formula & space group & system & theory & remark & result \\
\hline
ordered Ga$_{0.75}$Al$_{0.25}$P & P$\bar{4}$3m & free holes & HSE06 with spin–orbit coupling & - & thermoelectric power at 900 K and a carrier density of 1e+18 cm⁻³ 693 μV K⁻¹; thermoelectric power at 900 K and a carrier density of 1e+19 cm⁻³ 495 μV K⁻¹; thermoelectric power at 900 K and a carrier density of 1e+20 cm⁻³ 300 μV K⁻¹; thermoelectric power at 900 K and a carrier density of 1e+21 cm⁻³ 125 μV K⁻¹ \\
Nb$_2$NiSe$_2$S$_4$ & C2/m & electrons in the conduction band & HSE06 with spin–orbit coupling & - & thermoelectric power at 900 K and a carrier density of 1e+18 cm⁻³ -6 μV K⁻¹; thermoelectric power at 900 K and a carrier density of 1e+19 cm⁻³ -6 μV K⁻¹; thermoelectric power at 900 K and a carrier density of 1e+20 cm⁻³ -6 μV K⁻¹; thermoelectric power at 900 K and a carrier density of 1e+21 cm⁻³ -7 μV K⁻¹ \\
CsLi2(NH2)3 & Cmcm & holes & r2SCAN with spin–orbit coupling & - & thermoelectric power at 900 K and a carrier density of 1e+18 cm⁻³ 735 μV K⁻¹; thermoelectric power at 900 K and a carrier density of 1e+19 cm⁻³ 537 μV K⁻¹; thermoelectric power at 900 K and a carrier density of 1e+20 cm⁻³ 340 μV K⁻¹; thermoelectric power at 900 K and a carrier density of 1e+21 cm⁻³ 154 μV K⁻¹ \\
GeB$_4$O$_7$ & Pmn2$_1$ & electrons in the conduction band & r2SCAN with spin–orbit coupling & - & thermoelectric power at 900 K and a carrier density of 1e+18 cm⁻³ -622 μV K⁻¹; thermoelectric power at 900 K and a carrier density of 1e+19 cm⁻³ -425 μV K⁻¹; thermoelectric power at 900 K and a carrier density of 1e+20 cm⁻³ -232 μV K⁻¹; thermoelectric power at 900 K and a carrier density of 1e+21 cm⁻³ -79 μV K⁻¹ \\
SbO(AsO$_4$) & P2$_1$2$_1$2$_1$ & electrons in the conduction band & HSE06 with spin–orbit coupling & - & thermoelectric power at 900 K and a carrier density of 1e+18 cm⁻³ -523 μV K⁻¹; thermoelectric power at 900 K and a carrier density of 1e+19 cm⁻³ -327 μV K⁻¹; thermoelectric power at 900 K and a carrier density of 1e+20 cm⁻³ -147 μV K⁻¹ \\
CaYCuSeS2 & Cmcm & hole transport & r2SCAN with spin–orbit coupling & - & thermoelectric power at 900 K and a carrier density of 1e+18 cm⁻³ 729 μV K⁻¹; thermoelectric power at 900 K and a carrier density of 1e+19 cm⁻³ 533 μV K⁻¹; thermoelectric power at 900 K and a carrier density of 1e+20 cm⁻³ 336 μV K⁻¹; thermoelectric power at 900 K and a carrier density of 1e+21 cm⁻³ 145 μV K⁻¹ \\
CaTiN$_2$ & Pmmn & electrons in the conduction band & r2SCAN with spin–orbit coupling & The undoped crystal's own electrons and holes change the coefficient by 10 μV/K or more up to 10¹⁸ per cm³ at 900 K, and the second set's often at heavier doping and lower temperature too. Those values hang on the gap, and on giving electrons and holes the same relaxation time. r2SCAN usually makes a gap too narrow. HSE06 gives these bands a gap of 1.84 eV & thermoelectric power at 900 K and a carrier density of 1e+18 cm⁻³ -559 μV K⁻¹; thermoelectric power at 900 K and a carrier density of 1e+19 cm⁻³ -371 μV K⁻¹; thermoelectric power at 900 K and a carrier density of 1e+20 cm⁻³ -175 μV K⁻¹ \\
apatite-type Ba$_{10}$(PO$_4$)$_6$S & - & electrons in the conduction band & r2SCAN with spin–orbit coupling & - & thermoelectric power at 900 K and a carrier density of 1e+18 cm⁻³ -664 μV K⁻¹; thermoelectric power at 900 K and a carrier density of 1e+19 cm⁻³ -465 μV K⁻¹; thermoelectric power at 900 K and a carrier density of 1e+20 cm⁻³ -268 μV K⁻¹; thermoelectric power at 900 K and a carrier density of 1e+21 cm⁻³ -61 μV K⁻¹ \\
Ag3Bi3SnSe8 & R-3m & electrons & HSE06 with spin–orbit coupling & - & thermoelectric power at 900 K and a carrier density of 1e+18 cm⁻³ 54 μV K⁻¹; thermoelectric power at 900 K and a carrier density of 1e+19 cm⁻³ -142 μV K⁻¹; thermoelectric power at 900 K and a carrier density of 1e+20 cm⁻³ -236 μV K⁻¹; thermoelectric power at 900 K and a carrier density of 1e+21 cm⁻³ -84 μV K⁻¹ \\
β-NaVO3 & Pnma & holes & r2SCAN with spin–orbit coupling & The holes are so heavy that they may hop rather than move in bands, which the calculation assumes & thermoelectric power at 900 K and a carrier density of 1e+18 cm⁻³ 929 μV K⁻¹; thermoelectric power at 900 K and a carrier density of 1e+19 cm⁻³ 731 μV K⁻¹; thermoelectric power at 900 K and a carrier density of 1e+20 cm⁻³ 532 μV K⁻¹; thermoelectric power at 900 K and a carrier density of 1e+21 cm⁻³ 334 μV K⁻¹ \\
ordered Ba$_{0.5}$Sr$_{0.5}$CrO$_4$ & R$\bar{3}$ & free holes & r2SCAN with spin–orbit coupling & The holes are so heavy that they may hop rather than move in bands, which the calculation assumes & thermoelectric power at 900 K and a carrier density of 1e+18 cm⁻³ 888 μV K⁻¹; thermoelectric power at 900 K and a carrier density of 1e+19 cm⁻³ 689 μV K⁻¹; thermoelectric power at 900 K and a carrier density of 1e+20 cm⁻³ 491 μV K⁻¹; thermoelectric power at 900 K and a carrier density of 1e+21 cm⁻³ 293 μV K⁻¹ \\
Sr$_3$(BO$_3$)P & P6$_3$/mmc & free holes & HSE06 with spin–orbit coupling & - & thermoelectric power at 900 K and a carrier density of 1e+18 cm⁻³ 762 μV K⁻¹; thermoelectric power at 900 K and a carrier density of 1e+19 cm⁻³ 563 μV K⁻¹; thermoelectric power at 900 K and a carrier density of 1e+20 cm⁻³ 364 μV K⁻¹; thermoelectric power at 900 K and a carrier density of 1e+21 cm⁻³ 164 μV K⁻¹ \\
Ge$_2$OF$_4$ & Cc & free holes & r2SCAN with spin–orbit coupling & The holes are so heavy that they may hop rather than move in bands, which the calculation assumes & thermoelectric power at 900 K and a carrier density of 1e+18 cm⁻³ 828 μV K⁻¹; thermoelectric power at 900 K and a carrier density of 1e+19 cm⁻³ 629 μV K⁻¹; thermoelectric power at 900 K and a carrier density of 1e+20 cm⁻³ 431 μV K⁻¹; thermoelectric power at 900 K and a carrier density of 1e+21 cm⁻³ 235 μV K⁻¹ \\
ordered ZnTe$_{0.125}$Se$_{0.875}$ & F$\bar{4}$3m & free holes & r2SCAN with spin–orbit coupling & - & thermoelectric power at 900 K and a carrier density of 1e+18 cm⁻³ 649 μV K⁻¹; thermoelectric power at 900 K and a carrier density of 1e+19 cm⁻³ 451 μV K⁻¹; thermoelectric power at 900 K and a carrier density of 1e+20 cm⁻³ 259 μV K⁻¹; thermoelectric power at 900 K and a carrier density of 1e+21 cm⁻³ 102 μV K⁻¹ \\
K$_2$UO$_4$ & I4/mmm & electrons in the conduction band & HSE06 with spin–orbit coupling & - & thermoelectric power at 900 K and a carrier density of 1e+18 cm⁻³ -757 μV K⁻¹; thermoelectric power at 900 K and a carrier density of 1e+19 cm⁻³ -559 μV K⁻¹; thermoelectric power at 900 K and a carrier density of 1e+20 cm⁻³ -362 μV K⁻¹; thermoelectric power at 900 K and a carrier density of 1e+21 cm⁻³ -179 μV K⁻¹ \\
Sr$_3$ZnPtO$_6$ & R$\bar{3}$c & electrons in the conduction band & HSE06 with spin–orbit coupling & - & thermoelectric power at 900 K and a carrier density of 1e+18 cm⁻³ -880 μV K⁻¹; thermoelectric power at 900 K and a carrier density of 1e+19 cm⁻³ -682 μV K⁻¹; thermoelectric power at 900 K and a carrier density of 1e+20 cm⁻³ -484 μV K⁻¹; thermoelectric power at 900 K and a carrier density of 1e+21 cm⁻³ -288 μV K⁻¹ \\